DFT results

amorphous Ga2O3, Ga atom (with a share of the trapped electrons; neighbours O at 1.87, 1.87 and 1.88 Å; nearest metal Ga at 2.38 Å; 4.71 Å from the defect) at interstitial H (charge -1; as a hydroxyl; nearest metals Ga at 2.4 Å, Ga at 2.4 Å, Ga at 2.8 Å, Ga at 3.0 Å and Ga at 3.3 Å) | r2SCAN ΔSCF (remark: not checked against measurements; a learned potential made the glass; metals trap two of the electrons, and in HSE06 such forms are almost never as stable as charge +1; includes a lasting rearrangement of the glass; without the cell's charged background, about 0.2 eV higher per unit of positive charge) | ΔBE(Ga 2p) relative to the Ga mean in the defect-free film -0.64 eV
amorphous InGaZnO4 of low density (5.53 g/cm³), Ga atom (neighbours O at 1.76, 1.88, 1.88 and 1.90 Å; nearest metal Ga at 2.97 Å), defect-free, quenched sample 5 | r2SCAN ΔSCF (remark: not checked against measurements; a learned potential made the glass) | ΔBE(Ga 2p) relative to the Ga mean in the defect-free film -0.16 eV
zinc-blende GaAs, pair made of the Ga vacancy and N replacing As (VGa–NAs), charge -3, atom: Ga with 1 N at 1.92 Å and 3 As at 2.51 to 2.53 Å, 1.9 Å from the defect | r2SCAN ΔSCF (remark: such values missed their lab check, which had only other elements; one k-point can split like atoms by about 0.3 eV) | Ga 2p BE shift vs. pristine crystal -0.66 eV | initial-state component of the gallium 2p XPS chemical shift, referenced to the defect-free host -0.82 eV | screening contribution to the Ga 2p binding-energy shift with respect to the pristine crystal 0.16 eV
amorphous GaZnO_x (Ga/Zn = 1/1), Ga atom (with a share of the trapped electrons; neighbours O at 1.86, 1.87 and 1.88 Å; nearest metal Ga at 2.51 Å; 1.59 Å from the defect) at an O vacancy (charge 0; the missing O was bonded to 2 Ga and 2 Zn; nearest metals Ga at 1.4 Å, Ga at 1.6 Å, Zn at 2.3 Å, Zn at 2.8 Å and Zn at 2.9 Å) | LAK ΔSCF on r2SCAN geometries (remark: not checked against measurements; a learned potential made the glass) | ΔBE(Ga 2p) relative to the Ga mean in the defect-free film -0.48 eV
fully strained Al0.25Ga0.75N on (0001) GaN, Ga atom (bonded to 4 N at 1.92 to 1.95 Å; 3.8 Å from the defect's centre; 4.2 Å into the GaN from the interface at the N face (000-1) of GaN) at interstitial H (charge -1; 5.5 Å into the GaN from the interface at the Ga face (0001) of GaN) in a stack | r2SCAN ΔSCF on HSE06 geometries (remark: atoms' shifts narrowly missed their lab check; one small model of the interface; the alloy is an ordered stand-in) | XPS binding-energy shift of Ga 2p from the same atom's defect-free value -0.44 eV
amorphous In-Ga-Zn oxide (In:Ga:Zn = 1:3:2), Ga atom (with a share of the trapped electrons; neighbours O at 1.82, 1.86 and 1.90 Å; nearest metal In at 2.60 Å; 3.54 Å from the defect) at an O vacancy holding one H (charge -1; as H on metal; the missing O was bonded to 1 In, 1 Ga and 1 Zn; nearest metals Zn at 1.8 Å, In at 2.3 Å, Ga at 2.8 Å, Zn at 3.2 Å and Ga at 3.5 Å) | LAK ΔSCF on r2SCAN geometries (remark: not checked against measurements; a learned potential made the glass; metals trap two of the electrons, and in HSE06 such forms are almost never as stable as charge +1; includes a lasting rearrangement of the glass; without the cell's charged background, about 0.2 eV higher per unit of positive charge) | ΔBE(Ga 2p) relative to the Ga mean in the defect-free film -0.47 eV
alpha-quartz SiO2 (P3221, no. 154), pair made of Ge replacing Si and Ga replacing Si (GeSi–GaSi), charge -1, atom: Ga with 4 O at 1.81 to 1.83 Å, part of the defect | HSE06 ΔSCF on r2SCAN geometries (remark: such values missed their lab check, which had only other elements) | Ga 2p core-level binding energy shift relative to substitutional Ga on the Si site in charge state -1 0.04 eV
a-Al2O3 on a-InGaZnO4, Ga atom (bonded to 3 O at 1.78 to 1.95 Å and 1 N at 1.93 Å; bonded to the added N; 4.1 Å into the amorphous InGaZnO4 from the interface) at an O vacancy with added N (charge +2; spin moment 1 μB; 2.6 Å into the amorphous InGaZnO4 from the interface) in a stack | r2SCAN ΔSCF on HSE06 geometries (remark: atoms' shifts narrowly missed their lab check; one small model of the interface; the mean of any spin-split line; includes a wider rearrangement of the stack; atoms move off their sites) | core-level shift (CLS) of Ga 2p from its mean binding energy inside the pristine (defect-free) amorphous InGaZnO4 0.23 eV
amorphous In-Ga-Zn-O (In:Ga:Zn = 1:2:1), Ga atom (neighbours O at 1.82, 1.86, 1.89, 2.02 and 2.14 Å; nearest metal Zn at 3.01 Å), defect-free, quenched sample 3 | HSE06 ΔSCF on r2SCAN geometries (remark: not checked against measurements; a learned potential made the glass) | ΔBE(Ga 2p) relative to the Ga mean in the defect-free film 0.34 eV
amorphous In-Ga-Zn-O (In:Ga:Zn = 1:3:6), Ga atom (with a share of the trapped electrons; neighbours O at 1.84, 1.85 and 2.02 Å; nearest metal Ga at 2.51 Å; 1.67 Å from the defect) at an O vacancy (charge 0; the missing O was bonded to 1 In, 2 Ga and 1 Zn; nearest metals Ga at 1.7 Å, Ga at 1.7 Å, Zn at 1.8 Å, In at 2.7 Å and Ga at 3.2 Å) | HSE06 ΔSCF on r2SCAN geometries (remark: not checked against measurements; a learned potential made the glass) | ΔBE(Ga 2p) relative to the Ga mean in the defect-free film 0.22 eV
amorphous In-Ga-Zn-O (In:Ga:Zn = 2:3:1), Ga atom (with a share of the trapped electrons; neighbours O at 1.85, 1.91 and 1.95 Å; nearest metal In at 2.75 Å; 1.55 Å from the defect) at an O vacancy (charge 0; the missing O was bonded to 2 In, 1 Ga and 1 Zn; nearest metals Ga at 1.6 Å, In at 1.7 Å, Zn at 2.1 Å, In at 2.5 Å and In at 3.5 Å) | r2SCAN ΔSCF (remark: not checked against measurements; a learned potential made the glass) | ΔBE(Ga 2p) relative to the Ga mean in the defect-free film -0.71 eV
amorphous GaZnO_x (Ga/Zn = 2/1), Ga atom (with a share of the trapped electrons; neighbours O at 1.94, 1.95 and 2.05 Å; nearest metal Zn at 2.42 Å; 4.25 Å from the defect) at interstitial H (charge -1; as a hydroxyl; nearest metals Zn at 2.6 Å, Zn at 2.6 Å, Zn at 2.6 Å, Zn at 2.7 Å and Zn at 2.7 Å) | r2SCAN ΔSCF (remark: not checked against measurements; a learned potential made the glass; metals trap two of the electrons, and in HSE06 such forms are almost never as stable as charge +1; includes a lasting rearrangement of the glass; without the cell's charged background, about 0.2 eV higher per unit of positive charge) | ΔBE(Ga 2p) relative to the Ga mean in the defect-free film -0.52 eV